DFT results

At the r²SCAN with HSE06 band edges level, antisite germanium on the calcium sublattice (GeCa) in triclinic CaGeO3 [P-1, triclinic] (2i site at (0.07, 0.43, 0.17)) (remark: further charges may be stable) shows a (0/2+) charge transition level above the VBM of 3.31 eV and a (0/2+) charge transition level below the CBM of 1.91 eV.

At the DD-RSH-CAM level, nitrogen substituting for selenium (NSe) in tetragonal ordered Mg0.25Cd0.5Zn0.25Se [I-4, tetragonal] (remark: further charges may be stable) shows a (-/+) charge transition level above the VBM of 0.80 eV and a (-/+) charge transition level below the CBM of 2.05 eV.

According to r²SCAN+rVV10 with HSE06 band edges, tungsten substituting for boron (WB) in hexagonal BN has a (+/2+) charge transition level above the VBM of 1.02 eV, a (+/2+) charge transition level below the CBM of 4.50 eV, a (0/+) charge transition level above the VBM of 3.05 eV, a donor ionization energy (0/+) of 2.47 eV, an acceptor ionization energy (-/0) of 3.76 eV and a (-/0) charge transition level below the CBM of 1.76 eV.

According to r²SCAN with HSE06 band edges, nitrogen substituting for carbon (NC) in 15R-SiC [R3m, rhombohedral] (Wyckoff site 3a, x = 0, y = 0, z = 0.58) has a (0/+) charge transition level above the VBM of 2.81 eV and a donor ionization energy (0/+) of 0.05 eV. Measurements on SiC (15R, R3m) find a defect level below the conduction band of 0.1 eV (for N, donor, deeper level, cubic site) and a defect level below the conduction band of 0.047 eV (single crystal, for N, donor, activation energy).

According to DD-RSH-CAM, Se vacancy in BaAgSeF [P4/nmm] has a (+/2+) charge transition level above the VBM of 1.23 eV, a (+/2+) charge transition level below the CBM of 1.78 eV, a (0/+) charge transition level above the VBM of 1.33 eV and a donor ionization energy (0/+) of 1.69 eV.

At the HSE06 level, yttrium substituting for strontium (YSr) in orthorhombic SnSr2 [Pnma, orthorhombic] (multiplicity 4, Wyckoff letter c, fractional position 0.15, 0.25, 0.57) shows a (0/+) charge transition level above the VBM of 0.59 eV and a donor ionization energy (0/+) of 0.00 eV.

According to r²SCAN with HSE06 band edges, Sn on Ba's site in Ba6SnNb4O18 [R-3m] (site 6c at 0 0 0.09) (remark: further charges may be stable) has a (0/2+) charge transition level above the VBM of 1.86 eV and a (0/2+) charge transition level below the CBM of 2.90 eV.

At the HSE06 level, Mg on Ti's site in rutile TiO2 [P42/mnm] (remark: further charges may be stable) shows a (2-/0) charge transition level above the VBM of 0.44 eV and a (2-/0) charge transition level below the CBM of 2.96 eV.

At the r²SCAN with HSE06 band edges level, a phosphorus monovacancy (VP) in orthorhombic Al2Ga3P3S3 [Pmm2, orthorhombic] (multiplicity 1, Wyckoff letter c, fractional position 0.5, 0, 0.74) (remark: further charges may be stable) shows a (+/3+) charge transition level above the VBM of 0.16 eV, a (+/3+) charge transition level below the CBM of 2.51 eV, a (0/+) charge transition level above the VBM of 1.12 eV, a donor ionization energy (0/+) of 1.55 eV, an acceptor ionization energy (-/0) of 1.14 eV and a (-/0) charge transition level below the CBM of 1.53 eV.

According to r2SCAN, a hafnium monovacancy (VHf) in monoclinic HfO2 [P21/c, monoclinic] (remark: the host may rearrange around v_Hf(-1); v_Hf(-4) may not be converged) has a (4-/-) charge transition level above the VBM of 1.25 eV.

According to HSE06, a fluorine monovacancy (VF) in rutile MgF2 has a (0/+) charge transition level above the VBM of 7.06 eV, a donor ionization energy (0/+) of 2.41 eV, an acceptor ionization energy (-/0) of 8.21 eV and a (-/0) charge transition level below the CBM of 1.26 eV.

At the DD-RSH-CAM level, a tellurium monovacancy (VTe) in monoclinic HfCu2Te3 [C2/m, monoclinic] (4i site at (0.42, 0, 0.64)) shows a (0/2+) charge transition level above the VBM of 0.20 eV and a (0/2+) charge transition level below the CBM of 0.38 eV.

At the r²SCAN with HSE06 band edges level, silicon substituting for arsenic (SiAs) in tetragonal MgAs4 [P41212, tetragonal] (8b site (0.07, 0.68, 0.8)) shows a (0/+) charge transition level above the VBM of 0.20 eV, a donor ionization energy (0/+) of 1.27 eV, an acceptor ionization energy (-/0) of 0.35 eV and a (-/0) charge transition level below the CBM of 1.12 eV.

According to DD-RSH-CAM, O vacancy in CaZrGeO5 [P-1] (site 2i at 0.07 0.66 0.87) (remark: further charges may be stable) has a (0/2+) charge transition level above the VBM of 4.07 eV and a (0/2+) charge transition level below the CBM of 3.26 eV.

According to r²SCAN with HSE06 band edges, interstitial Zr in SrZr(PO4)2 [P-1] has a (3+/4+) charge transition level above the VBM of 3.08 eV, a (3+/4+) charge transition level below the CBM of 3.02 eV, a (2+/3+) charge transition level above the VBM of 3.79 eV, a (2+/3+) charge transition level below the CBM of 2.31 eV, a (+/2+) charge transition level above the VBM of 4.17 eV and a (+/2+) charge transition level below the CBM of 1.92 eV.

According to HSE06, W vacancy in WS2 [P-6m2] (site 2h at 1/3 2/3 0.32) (remark: further charges may be stable) has an acceptor ionization energy (-/0) of 0.48 eV, a (-/0) charge transition level below the CBM of 1.21 eV, a (2-/-) charge transition level above the VBM of 1.19 eV and a (2-/-) charge transition level below the CBM of 0.49 eV.

At the r2SCAN level, a divacancy (V2) (VSi–VSi) in Si shows a (0/+) charge transition level above the VBM of 0.04 eV, an acceptor ionization energy (-/0) of 0.49 eV and a (2-/-) charge transition level above the VBM of 0.80 eV.

At the HSE06 level, N on O's site in SrCu2O4 [I41/a] shows a (+/2+) charge transition level above the VBM of 0.69 eV, a (+/2+) charge transition level below the CBM of 1.62 eV, a (0/+) charge transition level above the VBM of 1.50 eV and a donor ionization energy (0/+) of 0.81 eV.

According to HSE06, iodine substituting for tellurium (ITe) in trigonal ScSiTe3 [P-31m, trigonal] has a (0/+) charge transition level above the VBM of 1.19 eV and a donor ionization energy (0/+) of 0.05 eV.

According to HSE06, nitrogen substituting for sulfur (NS) in monoclinic Pd2BaS4 [P21/m, monoclinic] (site multiplicity 2, Wyckoff letter e, coordinates 0.03 0.25 0.79) has a (0/+) charge transition level above the VBM of 0.34 eV, a donor ionization energy (0/+) of 1.44 eV, an acceptor ionization energy (-/0) of 1.70 eV and a (-/0) charge transition level below the CBM of 0.08 eV.

According to r²SCAN+rVV10 with HSE06 band edges, In on Cd's site in MgCd3Se4 [P-43m] has a (0/+) charge transition level above the VBM of 2.01 eV and a donor ionization energy (0/+) of 0.02 eV.

According to HSE06, interstitial Cl in CuAlCl4 [P-42c] (remark: further charges may be stable) has an acceptor ionization energy (-/0) of 1.47 eV and a (-/0) charge transition level below the CBM of 3.02 eV.

According to r2SCAN, N on O's site next to a vacancy of O in hexagonal La2O3 [P-3m1] (remark: a level of N_O–v_O may be missing) has a (2+/4+) charge transition level above the VBM of 0.97 eV, a (+/2+) charge transition level above the VBM of 1.27 eV, a (0/+) charge transition level above the VBM of 3.11 eV, an acceptor ionization energy (-/0) of 3.66 eV, a (2-/-) charge transition level above the VBM of 4.32 eV and a (3-/2-) charge transition level above the VBM of 4.26 eV.

At the PBE0 level, a defect pair of titanium substituting for hafnium and aluminum substituting for zirconium (TiHf–AlZr) in monoclinic ordered Hf0.5Zr0.5O2 [Pc, monoclinic] (modeled as an ordered alloy) (remark: the host may rearrange around Al_Zr–Ti_Hf(+1)) shows a (0/+) charge transition level above the VBM of 0.96 eV.